1. Hf2TiCrC4 (C2/m): DFT-HSE06 magnetization M 0.2 μ_B/atom
2. RuAgCu2, (11-20) film, about 8 Å thick, with Mg for the outermost Ag: HISS magnetization M 0.4 μ_B/atom
3. Ba2VO4 (I4/mmm), (001) surface, 13.3 Å film: DFT-HSE06 magnetization M 0.1 μ_B/atom
4. TiMnS₄ (P2/m, monoclinic): BEEF-vdW magnetization M 0.5 μ_B/atom
5. LaCoNiAs₂, (100)-cut slab, ~8 Å thick, outermost La replaced by Ce: DFT-PBEsol (remark: doubtful) magnetization M 0.0 μ_B/atom
6. MgCr₅Se₈ (F-43m, cubic): DFT-PBEsol magnetization M 1.1 μ_B/atom
7. MnFeCoPd (P4mm, tetragonal), (110) face, 7.7 Å thick: DFT-PBEsol magnetization M 2.0 μ_B/atom
8. VSn₂, (0001)-cut slab, ~7 Å thick, outermost Sn replaced by Ge: HSE12s (remark: doubtful: the run may have ended in a false, metastable or unconverged electronic or spin state) magnetization M 0.8 μ_B/atom
9. ErTl (Pm-3m, cubic): DFT-HSE06 magnetization M 1.6 μ_B/atom
10. K₂IrCl₂Br₄ (C2/m, monoclinic), (110) face, 11.5 Å thick: DFT-HSE06 magnetization M 0.1 μ_B/atom
11. MnFeCu2Te4 (P-42m): DFT-PBEsol (remark: not the ground state) magnetization M 0.6 μ_B/atom
12. Co₂NiAl (I-4m2, tetragonal), (100) face, 7.3 Å thick: mBEEF magnetization M 0.9 μ_B/atom
13. Y₃Co₂Zn (P4/mmm, tetragonal), (110) face, 4.7 Å thick: DFT-r2SCAN magnetization M 0.3 μ_B/atom
14. V4Mn3Mo (Im-3m): LDA (VWN) magnetization M 0.0 μ_B/atom
15. Ni2Ge3O8 (C2/m): r2SCAN+rVV10 magnetization M 0.3 μ_B/atom
16. Y₄RuCu₃, (110)-cut slab, ~7 Å thick, outermost Cu replaced by Mn: DFT-PBEsol magnetization M 0.8 μ_B/atom